Calculated properties

compound; symmetry; theory; remark; highest-frequency Γ mode without LO–TO splitting [cm^-1]
K₂VNbO₆; Pm, #6; GGA-PBEsol; without LO-TO splitting; 908